Computed values

r²SCAN predicts that MoAl5 (P6322) has a N(E) within ~0.4 eV of EF of 0.181 states/eV per atom.
PBEsol gives PtNiGeSi (Pmc21) a lowest zone-center optical phonon frequency (negative if imaginary) of 91.39 cm^-1.
PBEsol predicts that a (0001)-oriented surface of β-germanium nitride (P63/m) (7.7 Å slab) has a mean NN distance of 1.796 Å, a film thickness t from the outermost nuclear positions of 6.843 Å and a minimum atomic pair distance r_min of 1.725 Å.
PW91 gives RuMoIr2Si8 (P2/m) a N(E) within ~0.4 eV of EF of 0.376 states/eV per atom.